DFT results

Calculations on an ordered monolayer of the amine C18H39N (R-NH2 → RNH2*, R = octadecyl) on bare TiN(100) (4.48 molecules per nm², 2 per cell) with optB88-vdW on rev-vdW-DF2 geometries (remark: not checked against measurements; noisy by about 0.05 eV) yield a work function of the uncoated surface of 3.19 eV. Calculations on the gas-phase dissociative electron attachment e⁻ + MoMe2 → MoMe⁻ + CH3 with ωB97M-V//ωB97X-D3(BJ) (remark: not checked against measurements) yield a thermochemical threshold energy at 0 K of 1.77 eV. Calculations on the overall reaction MoBr4(g) + 2 BH3(g) → Mo(s) + 2 BHBr2(g) + 2 H2(g) with r²SCAN+rVV10//rev-vdW-DF2 (remark: this method missed its lab check, putting depositions too far uphill) yield an electronic reaction energy of -1.89 eV, a reaction free energy with each gas at 1 bar (200 °C) of -2.40 eV, a reaction free energy with each gas at 1 bar (300 °C) of -2.49 eV and a reaction free energy with each gas at 1 bar (400 °C) of -2.57 eV. Calculations on In_Ga in GaP (lowest-energy configuration for each charge state) with HSE (remark: not checked against measurements) yield a relaxation volume (charge 0) of 9.6 Å³, a slope of the formation energy with tensile biaxial strain in the (001) plane (charge 0) of -60 meV/% and a slope of the formation energy with tensile strain under uniaxial stress along [110] (charge 0) of -29 meV/%. Calculations on the gas-phase reaction CH3CH2SH + Si(OCH3)(OSiH3)3 → Si(OH)(OSiH3)3 + CH3CH2SCH3 (second reactant: a molecular model of a methoxy group; surface modeled: silica) with ωB97X-D3(BJ) yield a H-S distance (reacting bond in the first reactant) of 1.34 Å, a H-S Mayer bond order (reacting bond in the first reactant) of 0.97, a C-O distance (reacting bond in the second reactant) of 1.42 Å, a C-O Mayer bond order (reacting bond in the second reactant) of 0.87 and a Hirshfeld charge on the C in the second reactant of -0.02 e. With RPBE + harmonic transition-state theory on rescaled r²SCAN geometries and vibrations, we obtain for O_i migration in Ti2N (space group P4_2/mnm, no. 136) (parallel to [001], where diffusion is fastest, H2O and H2 partial pressures of 1 bar each, dilute-solution approximation, ignoring compound formation) (remark: not checked against measurements; one saddle of the network is mostly a move of host atoms, with an assumed prefactor; beyond the dilute limit, so only a formal value) a log10 of the permeability in atoms/(m s) (100 °C) of 31.4, a log10 of the permeability in atoms/(m s) (400 °C) of 26.3 and a log10 of the permeability in atoms/(m s) (800 °C) of 24.1. Calculations on the reaction O-H* + Hf(NMe2)4 → O-Hf(NMe2)3* + HNMe2 (Hf(NMe2)4 = tetrakis(dimethylamido)hafnium) at a full inhibitor layer of trimethoxy(propyl)silane (bound by Si(nPr)(OMe)3 + H* → SiC5H13O2* + CH4O; 2.8 per nm²), less one molecule per cell, on a-SiO2 slab with 4.1 surface OH per nm² (in-plane cell area 1.45 nm²) with rev-vdW-DF2//r²SCAN+rVV10 (remark: not checked against measurements; one patch of a glass that a learned potential made; the slab has a lower form) yield a transition-state energy (relative to the separated reactants) of -0.68 eV, an activation barrier (from the adsorbed state) of 0.07 eV, a reaction energy (from the separated reactants to the adsorbed products) of -1.49 eV and a reaction energy (from the separated reactants to the separated products) of -0.91 eV. With RPBE on r²SCAN geometries, we obtain for the antiphase boundary on (110) in CoAl (space group Pm-3m, no. 221) (R = 1/2[1-11], after lateral translation from the ideal configuration, normal strain ε = +3%, incl. work against the constant normal stress) (remark: the same calculation in r2SCAN missed its lab check) a fault energy of 764 mJ/m². Calculations on a regular Al-O bond near the interface of Al2O3 on Ge(001) (0.9 Å into the amorphous Al2O3 from interface 1, the upper (001) face of Ge against Al2O3, total charge 0, reaction: Al-O + H2 → Al-H + H-O) with r²SCAN + transition-state theory with a kT/h prefactor (remark: one path at one site in one model; not checked against measurements) yield a log10 of the zero-point-corrected forward rate per second (at 125 °C) of -16.8 and a log10 of the zero-point-corrected forward rate per second (at 400 °C) of -4.4. With r²SCAN on r²SCAN+rVV10 geometries, we obtain for the reaction Si-O + HCl → Si-Cl + H-O of one molecule with one Si-O bond in amorphous Si2N2O (at one 1.63 Å bond picked as typical, with the attacked Si bonded to 2 O and 2 N, and the leaving O to 2 Si at an angle of 135° to the bond) (remark: the same calculation in r2SCAN+rVV10 missed its lab check on reaction energies; a learned potential made the glass; the molecule splits at another bond first) a reaction energy (from the free gas and the empty glass, negative if favourable) of 1.86 eV. With HSE06 on r²SCAN geometries, we obtain for an O atom (bonded to 1 Ga and 3 Zn at 1.90 to 2.16 Å) in amorphous GaZnO_x (Ga/Zn = 1/5) (quenched sample no. 2, free of defects) (remark: such values missed their lab check; a learned potential made the glass) a quadrupole coupling C_Q of ¹⁷O of -3.04 MHz. With RPBE ΔSCF on r²SCAN+rVV10 geometries, we obtain for a surface Ru atom (bonded to 6 Al and 4 Ru, and to S of the adsorbate; 0.1 Å above the adsorbate-free surface's top heavy atom; one of 2 alike) beside intact adsorbed SO2 on pristine RuAl(110) (1.00 nm⁻² coverage) (remark: its lab check passed, but had no case like this; its calibration, in a metal, may not carry over) a core-level Ru 3d5/2 binding energy (from the Fermi level, calibrated to one measured line) of 278.88 eV. Calculations on gaseous Ru(CH2CHCH2)2 with ωB97M-V//ωB97X-D3(BJ) yield a ground-state spin multiplicity of 1. With r²SCAN, we obtain for Si on Ca's site paired with one Ca vacancy in CaSi2 (space group R-3m) (remark: this method missed its lab check on diffusion in compounds) an effective formation energy (stoichiometric crystal at 300 °C) of 2.70 eV. With r²SCAN+rVV10, we obtain for regular Ga-O bond near the a-Al2O3/a-InGaZn4O7 interface (0.3 Å into the amorphous InGaZn4O7 from interface 1, total charge 0, reaction: Ga-O + H2 → Ga-H + H-O) (remark: one path at one site in one model; an end point may not be fully relaxed; the products have a lower arrangement; not checked against measurements) an energy of the final state relative to the neutral site alone and H2 in the gas of 1.67 eV. With ωB97M-V//ωB97X-D3(BJ), we obtain for electron attachment to an isolated ZnH(SiH3) molecule with dissociation into neutral ZnH and the SiH3⁻ anion (remark: not checked against measurements) a thermochemical threshold energy at 0 K of 1.53 eV. Calculations on Ti(NMe2)4 adsorbed on bare Co(0001) (coverage 0.68 per nm², intact) with r²SCAN+rVV10 yield a net Bader charge on the adsorbate of -0.13 e, a work function change on adsorption of -1.49 eV and a magnitude of the adsorbate's Hirshfeld spin moment of 0.36 μB. Calculations on Cl_i migration in Ni3Al (space group Pm-3m, no. 221) with PBEsol on rescaled r²SCAN geometries (remark: not checked against measurements; run without spin, though r2SCAN would give the crystal moments; the small cell strains the interstitial, raising its energy; the small cell strains the saddle, raising its energy) yield a migration barrier for diffusion in three dimensions (without zero-point energy) of 1.35 eV and a migration barrier for diffusion in three dimensions (with zero-point energy from r2SCAN) of 1.32 eV. Calculations on the reaction F* + RuO4 → RuO4F* (bound by one of its O in the place of that F) on F-terminated amorphous Al2O3 (7.2 F nm⁻²) (in-plane cell area 1.11 nm²) with r²SCAN+rVV10 (remark: one patch of a glass that a learned potential made; the slab has a lower form) yield a Ru-F distance at the transition state (a bond that the reaction forms) of 2.47 Å, a O-Al distance at the transition state (a bond that the reaction forms) of 1.89 Å, a F-Al distance at the transition state (a bond that the reaction breaks) of 2.23 Å, a lower bound on the transition state's imaginary frequency of 127 cm-1 and a zero-point correction to the transition-state energy (relative to the separated reactants) of 0.02 eV. Calculations on an extra Al atom in amorphous Y2Si2O7 (charge +1, mean over cells) with HSE06 on r²SCAN geometries (remark: not checked against measurements; a learned potential made the glass; a lower path may be missing; charge or spin leaves the guest in some cells; an electronic state is unsure) yield a barrier to migrate 10 Å from its lowest site of 4.47 eV. Calculations on atomic O adsorbed on Ru(0001) precovered with 3.9 CO per nm² (1.02 nm² cell) with RPBE//rev-vdW-DF2 (remark: the same calculation in rev-vdW-DF2 missed its lab check on clean surfaces) yield a formation energy (against H2O(g) and H2(g)) of 0.00 eV and a change in adsorption energy from the clean surface (positive if weaker) of 0.19 eV. With r²SCAN+rVV10, we obtain for the reaction Zr* + F* + HBr(g) → ZrBr* + HF(g) at a top Zr atom (originally bonded to 6 F) on (100) crystal plane of beta-phase ZrF4, as a surface (1.54 nm² slab cell) (remark: not checked against measurements) a reaction energy of the ligand's uptake of 0.24 eV. Calculations on Cl on O's site in amorphous InGaZnO4 (at an O site originally bonded to Ga at 1.82 Å, In at 2.10 Å, In at 2.11 Å, Fermi level at the conduction band minimum, against ½Cl2 and ½O2) with r²SCAN (remark: a learned potential made the glass; not checked against measurements; one site in one model) yield a formation energy (charge +1) of 0.89 eV and a formation energy (charge -1) of 2.81 eV. With PBEsol ΔSCF on r²SCAN geometries, we obtain for a B_Si-F_C pair in 4H-SiC (4H polytype, charge 0, on the C site with 4 Si at 1.89 Å and the Si site with 4 C at 1.89 to 1.90 Å, atom: B with 3 C at 1.64 to 1.66 Å, part of the defect) (remark: such values missed their lab check, which had only other elements) a core-level B 1s binding-energy shift (relative to B on Si's site at charge -1) of 0.82 eV.